formula & system & functional & remark & E$_a$(molecular desorption, 250 °C) in the Arrhenius rate law [eV] & log10 of the attempt frequency for molecular desorption in s⁻¹ at 250 °C & decadic logarithm of the molecular desorption rate constant in s⁻¹ at 150 °C & decadic logarithm of the molecular desorption rate constant in s⁻¹ at 250 °C & decadic logarithm of the molecular desorption rate constant in s⁻¹ at 350 °C \\
\hline
OH-terminated amorphous SiO$_2$ (4.1 OH nm⁻²) & tricarbonyl(trimethylenemethane)ruthenium adsorbed on a full inhibitor layer of butyltrihydroxysilane (bound by Si(nBu)(OH)3 + H* → SiC4H11O2* + H2O; 2.8 per nm²), 1.45 nm² surface unit cell & transition-state theory on r²SCAN+rVV10 & not checked against measurements; one patch of a glass that a learned potential made; the slab has a lower form; with estimated vibrations & 0.57 & 17.6 & 10.7 & 12.1 & 12.9 \\